Simulation summary

r2SCAN run on HfN [Fm-3m], in shear on (111) along [11-2], other stresses relaxed (remark: past the first instability in r2SCAN) finished: distance between the Hf-N neighbours that the load stretches most (at 28% shear strain) = 2.459 Å, distance between the Hf-N neighbours that the load stretches most (at 31.5% shear strain) = 2.494 Å, distance between the Hf-N neighbours that the load stretches most (at 35% shear strain) = 2.531 Å, distance between the Hf-N neighbours that the load stretches most (at 38.5% shear strain) = 2.573 Å, distance between the Hf-N neighbours that the load stretches most (at 42% shear strain) = 2.617 Å, distance between the Hf-N neighbours that the load stretches most (at 45.5% shear strain) = 2.665 Å